At the r²SCAN+rVV10 level, monoclinic ordered K1.5Na0.5UTe3 (No. 12) shows a states at the Fermi level of 0.19 per eV per atom. According to r²SCAN+rVV10, La3BiNTe (P21/m) has a states at the Fermi level of 0.48 per eV per atom.